* Na3Ca3InP4 in P63mc: DFT-r2SCAN (remark: signs depend on the cell's orientation) linear electrooptic coefficient r13 (electronic only) 1.57 pm/V, linear electrooptic coefficient r51 (electronic only) 1.42 pm/V, linear electrooptic coefficient r33 (electronic only) -0.64 pm/V
* ordered W0.5Mo0.5Se1.5S0.5 in #187: r²SCAN and r²SCAN+rVV10 (remark: signs depend on the cell's orientation) linear electrooptic coefficient r22 (electronic only) 0.33 pm/V
* Al2CTe in #122: DFT-r2SCAN (remark: signs depend on the cell's orientation) linear electrooptic coefficient r41 (electronic only) 1.30 pm/V, linear electrooptic coefficient r63 (electronic only) 1.18 pm/V
* CaSbF5 in Cc: DFT-r2SCAN (remark: signs depend on the cell's orientation) linear electrooptic coefficient r42 (electronic only) 0.34 pm/V, linear electrooptic coefficient r33 (electronic only) 0.38 pm/V, linear electrooptic coefficient r62 (electronic only) -0.01 pm/V, linear electrooptic coefficient r53 (electronic only) -0.37 pm/V, linear electrooptic coefficient r23 (electronic only) 0.33 pm/V, linear electrooptic coefficient r11 (electronic only) 0.50 pm/V